Computed values

Q: What does MS0 give for Li2In2S3Se (C2)?
A: The mean electron effective mass is 0.32 m_e.